{"compound": "beta-diplatinum silicide", "method": "r2SCAN meta-GGA", "D(E_F) [per eV per atom]": 0.182}